Simulation summary

Within r2SCAN+D3(BJ), C12H16Cl2CuN4O8 (space group P-1) (remark: doubtful: two programs disagree under rVV10) is found to have a largest single-site spin moment (m_max) of 0.638 μ_B.

Within mTASK, Cs2GaH4F (space group P4/mmm) is found to have a harmonic average of the effective mass of holes over crystal directions of 1.496 m0.

Sr5Pt4 (space group C2/m) was studied in MACE-MPA-0 (machine-learned potential) (remark: without LO-TO splitting), where its highest-frequency Γ mode without LO–TO splitting equals 135 cm-1.

Within r2SCAN, BaAg2HfSe4 (space group I222) is found to have a wavenumber of the lowest-lying optical phonon at the Brillouin zone centre (negative if imaginary) of 28.44 cm-1.

Cu2B2S3Se (space group Pc) (ε_[100] = +1.5%, uniaxial) was studied in r2SCAN, where its median energy of optical excitations equals 5.631 eV, its strain energy per atom equals 1.700 meV atom⁻¹ and its uniaxial stress (tension positive) equals 2.535 GPa.

Zn3HgSSe3 (space group Pm) was studied in PBEsol (remark: without LO-TO splitting), where its highest-frequency Γ mode without LO–TO splitting equals 279 cm-1.

Mo2W2S5Te3 (space group P3m1) was studied in SOGGA (remark: doubtful: it includes the strain energy of another functional's geometry), where its E_form equals -0.62 eV atom⁻¹.

Within optB86b-vdW, 6R-TaSe2 (space group R3m) (ε_[11-20] = +1%, uniaxial) is found to have a theoretical electronic band gap of 0.00 eV. Experimentally, unstrained TaSe2 (2H, P63/mmc) has a band gap of 0 eV (a metal, no gap).

Mg2Ge5ZnO8 (space group P4mm) was studied in r2SCAN0, where its theoretical minimum direct band gap equals 2.888 eV.

Within PBEsol, Li2PbMnCl6 (space group P-1) (uud spin arrangement) is found to have a largest single-site spin moment (m_max) of 4.277 μ_B and a relative total energy (ferromagnetic start = 0) of -3.800 meV per Mn atom.

Within HSE06+D3, LaFCl2 (space group P6_3/mmc) (-1.6% (0001) biaxial strain) is found to have an average volume per atom of 24.0 Å3/atom.

LaCoZn (space group P-62m) was studied in r2SCAN, where its theoretical density equals 7.648 g/cc, its mean nearest-neighbour (NN) spacing equals 2.715 Å, its lattice parameter a equals 7.123 Å, its c-axis length equals 3.901 Å and its first-shell ⟨d⟩ at the Co site equals 2.786 Å.

Ta3VC4 (space group Pm-3m) was studied in PET-MAD-S 1.6 (machine-learned potential), where its polycrystalline longitudinal sound velocity equals 6.053 km/s, its transverse wave speed cT in a polycrystalline solid equals 3.495 km/s and its Debye temperature from elastic constants equals 524.9 K.

AlGa3Sn4S4 (space group Pm) was studied in HSE06 (remark: doubtful: it includes the strain energy of another functional's geometry), where its E_form equals -0.37 eV atom⁻¹.

Gd2O2Te (space group I4/mmm) was studied in HSE06, where its total magnetic moment per atom equals 2.80 μB per atom.

Within r2SCAN+rVV10, SnGeO3 (space group R-3) (ε_[11-20] = +2%, uniaxial) is found to have a theoretical electronic band gap of 2.21 eV.